DFT results

| formula | symmetry | case | functional | remark | result |
|---|---|---|---|---|---|
| Sr-for-Pb substitution at the (100) 180° domain wall of tetragonal PbTiO3 | - | with a and b clamped to SrTiO3, charge 0, defect at (0, 0, 0) of the non-polar parent's cell, one defect per 65 Å² of wall, wall moving held flat | r2SCAN+rVV10 | not checked against measurements | energy barrier for the DW to step through the point defect, easy direction of motion 0.249 eV; energy barrier for the domain wall to step through the defect in the harder direction 0.367 eV; overall migration barrier of the domain wall past the defect in the easier direction 0.442 eV; overall migration barrier of the domain wall past the defect in the harder direction 0.448 eV; activation energy for motion of an equal area of pristine domain wall 0.317 eV |
| beta-Si3N4 | P63/m | vacancy of N next to a vacancy of Si, charge +1, spin 1, on the N site with 3 Si at a mean 1.73 Å, about C1 symmetry, nucleus: Si with 4 N at 1.71 to 1.74 Å, 3.25 Å from the atom with the most spin, mean of 2 alike | DD-PBE0 on HSE06 geometries | the isotropic part lacks core polarization | ²⁹Si isotropic hf coupling (Axx + Ayy + Azz)/3 15.1 MHz; anisotropic ²⁹Si hyperfine constant b (A∥ = a + 2b) -0.66 MHz |
| H2 on a fluorinated monoclinic HfO2(001) slab with 7.6 F in bridging sites per nm² | - | coverage 0.95 per nm², intact | r2SCAN+rVV10 | one of several forms of this termination; the surface is metastable, as it has a lower form | net charge of the adsorbed species by Bader partitioning 0.02 e; vacuum energy level shift on adsorption -0.16 eV |
| anatase TiO2 with 1 Al for Ti and 1 F for O in 8 formula units | - | lowest arrangement found, stress-free, space group Cm, the ideal anatase cell's axes a ≤ b, single domain at 0 K and fixed strain | LDA | the same calculation in r2SCAN+rVV10 missed its lab check | average static permittivity ⟨εs⟩ 36.1; εa(0) 43.3; static κ along the b axis 42.6; c-axis static κ 22.4 |
| α-Al2O3 | R-3c | oxygen vacancy (V_O), charge +1, spin 1/2, about C2 symmetry, nucleus: O with 4 Al at 1.83 to 2.02 Å, 3.48 Å from the atom with the most spin, mean of 2 alike | HSE06 | - | ¹⁷O HFC principal value Aii (lowest in magnitude) -9.16 MHz; ¹⁷O A-tensor eigenvalue of intermediate magnitude -9.19 MHz; ¹⁷O principal hyperfine coupling constant (largest in magnitude) -16.2 MHz; core-polarization contribution to the ¹⁷O isotropic hyperfine coupling constant 1.53 MHz |
| SiCl2N(CH3)2 adsorbed on the Si-terminated Mo3Si(110) surface | - | - | RPBE//rev-vdW-DF2 | the same calculation in rev-vdW-DF2 missed its lab check | ΔEf (references: CH4(g), NH3(g), SiH4(g), HCl(g), H2(g)) 0.13 eV |
| the gas-phase ion-pair formation e⁻ + HfMeCl3 → HfCl3⁺ + CH3⁻ + e⁻ | - | - | CCSD(T)//ωB97X-D3(BJ) | not checked against measurements | thermochemical onset at 0 K 11.08 eV |
| 4H-SiC | P6_3mc | complex of a titanium-for-silicon substitution and the carbon vacancy (Ti_Si–V_C), on the hexagonal site of C and the quasi-cubic site of Si, net spin 1 μB at charge +1 and 0 μB at charge 0 | r²SCAN | the spin is unsure; a lower electronic state was found; such values missed their lab check | luminescence band width at 0 K for capture of an electron by the defect with charge +1 0.36 eV; emission linewidth at 0 K for hole capture by the 0 charge state 0.37 eV |
| a-InGaZnO4 (cooling rate 3 K/ps) | - | O atom (neighbours Zn at 1.98 Å (which has 4 O), In at 2.03 Å (4 O), In at 2.13 Å (6 O); 2.42 Å from the defect) at an O vacancy (charge +2; the missing O was bonded to 1 In, 1 Ga and 2 Zn; nearest metals Zn at 2.1 Å, Zn at 2.3 Å, In at 2.5 Å, Zn at 3.0 Å and Ga at 3.1 Å), 1 eV broadening, energy scale calibrated to ZnO's measured peak | LAK with a full core hole on r2SCAN geometries | not checked against measurements; a learned potential made the glass; includes a lasting rearrangement of the glass | O K-edge XANES peak height (absolute cross section, peak 1 of 2) 1.00 Mb; O K-edge absorption cross section at the 2nd of 2 peaks 0.51 Mb |
| ethanethiol adsorbed on clean Cu2O(111) | - | coverage 0.81 per nm², intact | RPBE-D3//r2SCAN+rVV10 | not checked against measurements; distant slab atoms move, so it may depend on the cell's size; the surface is metastable, as it has a lower form | electronic adsorption energy ΔE_ads, exothermic negative -1.65 eV |
| polar dissociation of an isolated GeClI2 molecule to GeClI⁺ and I⁻ by electron impact | - | - | r2SCAN-D4//ωB97X-D3(BJ) | not checked against measurements | thermochemical onset at 0 K 7.43 eV |
| gas-phase ion-pair formation e⁻ + TiCp(OH) → Ti(OH)⁺ + Cp⁻ + e⁻ | - | - | ωB97M-V//ωB97X-D3(BJ) | not checked against measurements; unsure, as CCSD(T) disagrees | thermochemical onset at 0 K 9.09 eV |
| gas-phase reaction SeH(vinyl) → SeH2 + C2H2 | - | - | CCSD(T)//PBE0-D3(BJ) | not checked against measurements | one-step activation enthalpy at 298 K 328.5 kJ/mol |
| CCHCH2CHCCH2CH2CHO* + O* -> CCHCH2CCCH2CH2CHO* + OH* on Ru (0001) | - | - | harmonic transition-state theory on r2SCAN+rVV10//rev-vdW-DF2 | the same calculation in rev-vdW-DF2 missed its lab check on barriers | log₁₀(k1/s⁻¹), forward step, per site with θ = 1 for each adsorbed reactant, T = 200 °C -1.4; log₁₀(k1/s⁻¹), forward step, per site with θ = 1 for each adsorbed reactant, T = 300 °C 1.2; log₁₀(k1/s⁻¹), forward step, per site with θ = 1 for each adsorbed reactant, T = 400 °C 3.0; log10 of the reverse rate constant in s⁻¹ at 300 °C, per site at unit coverages 1.5 |
| alpha-BeO | - | V_Be-mediated Cu_Be diffusion, path: the lowest for long-range travel within one plane, charge -2 | r²SCAN | a rival form or path lies close; the supercell may bias an open shell's anisotropy; not checked against measurements | migration barrier at a hydrostatic volumetric strain of -1.5% 1.977 eV; migration barrier at a hydrostatic volumetric strain of +1.5% 1.971 eV; activation energy for migration under -2% biaxial strain in the (001) plane 2.093 eV; activation energy for migration under +2% biaxial strain in the (001) plane 1.817 eV; minimum hopping barrier among orientations at ε = -1% under uniaxial stress σ ∥ [100] 1.927 eV; minimum hopping barrier among orientations at ε = +1% under uniaxial stress σ ∥ [100] 1.892 eV |
| the reaction Al(C2H5)2Br* → Al(C2H5)Br* + C2H5* on Al-terminated Al3Ta(110) | - | - | harmonic transition-state theory on RPBE//rev-vdW-DF2 | no saddle was found on the path | base-10 logarithm of the forward reaction rate constant in s⁻¹ at 200 °C 12.6; base-10 logarithm of the forward reaction rate constant in s⁻¹ at 300 °C 12.7; base-10 logarithm of the forward reaction rate constant in s⁻¹ at 400 °C 12.9; log10 of the reverse rate constant in s⁻¹ at 300 °C, per site at unit coverages 11.6; log₁₀ of the surface reaction probability per collision from the gas phase at 300 °C -1.1 |